First-principles data

With PBEsol ΔSCF on r2SCAN+rVV10 geometries, we obtain for a C atom (bonded to H and 2 C; C-C 1.41 Å; one of 3 alike) of intact adsorbed MgCp2 on amorphous Al2O3 with 7.2 OH per nm² (coverage 0.90 per nm²) (remark: not checked against measurements; one small patch, and a learned potential made the glass; the surface is metastable, as it has a lower form; partly dissociated, with a bond stretched by over 18%; a bond of the surface opens) a C 1s binding energy shift relative to C bonded to H, 2 C and Mg in gas-phase MgCp2 of -2.14 eV.